DFT results

## (101)-oriented α-cristobalite SiO2 with 4.9 single surface silanol groups per square nanometer, etch step (*O)GeF3 + HCl(g) → *OH + GeClF3(g) (HCl breaking the last Ge-O back bond; once the site has reacted with 2 HF; Ge in place of the reacting Si atom; the site also has a dative bond to *OH), simulation cell of 1.63 nm²
HSE06-D3(BJ)//r2SCAN+rVV10 with a CCSD(T) cluster correction results
remark: r2SCAN+rVV10 missed its lab check on barriers
activation barrier (from the adsorbed state): 1.30 eV
transition-state energy (relative to the separated reactants): 0.91 eV
reverse barrier (from the adsorbed products): 1.40 eV

## Si(100)-(2×1), with one F on each dimer atom, etch step (*O)(*Si)(*SiF)SiF + HF(g) → (*Si)(*SiF)SiF2···*OH (HF adding across the Si-O back bond; O inserted in one of its back bonds), 1.18 nm² cell
HSE06-D3(BJ)//r2SCAN+rVV10 results
remark: r2SCAN+rVV10 missed its lab check on barriers
activation barrier (from the adsorbed state): 1.21 eV
transition-state energy (relative to the separated reactants): 0.87 eV
reverse barrier: 0.45 eV